crystal & symmetry & case & method & remark & result \\
\hline
β-Si3N4 & P63/m & B on Si's site next to interstitial H, net spin 1 μB at charge -1 and 0 μB at charge -2, in a metastable form at charge -2 & DD-r2SCAN & one charge is never the lowest (negative U); it has rearranged away from the named sites; the pair isn't bound at some charges; one vibration describes it poorly; such values missed their lab check & Huang-Rhys parameter for charge state -1, from the relaxed geometry of charge state -2 40; effective phonon frequency ħΩ for charge state -1 in the -1/-2 configuration coordinate diagram 55 meV; Huang-Rhys parameter for charge state -2, from the relaxed geometry of charge state -1 16; effective phonon frequency ħΩ for charge state -2 in the -1/-2 configuration coordinate diagram 106 meV; emission linewidth at 0 K for electron capture by the -1 charge state 0.47 eV; emission linewidth at 0 K for hole capture by the -2 charge state 0.65 eV \\
diamond cubic Si & Fd-3m & interstitial As, net spin 0 μB at charge +3 and 1 μB at charge +2 & HISS & the same atoms are lower as another defect; it has rearranged away from the named sites; one charge is never the lowest (negative U); one vibration describes it poorly; such values missed their lab check & Huang-Rhys parameter for charge state +3, from the relaxed geometry of charge state +2 38; effective phonon frequency ħΩ for charge state +3 in the +3/+2 configuration coordinate diagram 29 meV; Huang-Rhys parameter for charge state +2, from the relaxed geometry of charge state +3 7.0; effective phonon frequency ħΩ for charge state +2 in the +3/+2 configuration coordinate diagram 17 meV \\
monoclinic HfO2 & P21/c & interstitial Rh, net spin 1 μB at charge 0 and 0 μB at charge -1 & HSE & one charge is never the lowest (negative U); one vibration describes it poorly; such values missed their lab check & Huang-Rhys parameter for charge state 0, from the relaxed geometry of charge state -1 61; effective phonon frequency ħΩ for charge state 0 in the 0/-1 configuration coordinate diagram 16 meV; Huang-Rhys parameter for charge state -1, from the relaxed geometry of charge state 0 88; effective phonon frequency ħΩ for charge state -1 in the 0/-1 configuration coordinate diagram 19 meV \\
α-quartz SiO$_2$ & - & V$_\text{Si}$, spin magnetic moments of 0 and 1 μB in charge states -2 and -3, respectively & HSE & a lower electronic state was found; an unsure charge correction; one vibration describes it poorly; such values missed their lab check & Huang-Rhys parameter for charge state -2, from the relaxed geometry of charge state -3 78; effective phonon frequency ħΩ for charge state -2 in the -2/-3 configuration coordinate diagram 38 meV; effective phonon frequency ħΩ for charge state -3 in the -2/-3 configuration coordinate diagram 18 meV \\